DFT results

Task: estimate the RPBE ΔSCF on r2SCAN+rVV10 geometries result for an O atom (bonded to 3 Pt of the surface) of the adsorbed product of the step OMe* → O* + CH3* (earlier: OMe is adsorbed alone) on pristine Pt(111) (coverage = 0.94/nm2) (remark: the program warned about the relaxation's electronic state; the product may have lower forms).
Answer: O 1s core-level binding energy (CLBE, Fermi-level reference, aligned to one measured peak) 530.00 eV